Computed values

Formula  Space group  System  Theory  Remark  ¹⁷⁷Hf HFC principal value A_ii (lowest in magnitude) [MHz]  ¹⁷⁷Hf A-tensor eigenvalue of intermediate magnitude [MHz]  ¹⁷⁷Hf principal hyperfine coupling constant (largest in magnitude) [MHz]
HfO2 (hafnium dioxide)  Pca21, orthorhombic  O_i-O_i complex, charge -1, spin 1/2, about C1 symmetry, nucleus: Hf with 7 O at 2.05 to 2.24 Å, 2.05 Å from the atom with the most spin  HSE  this charge is never the stable one; the electron may be partly the host's own; the isotropic part lacks core polarization  -12.1  -12.2  -13.5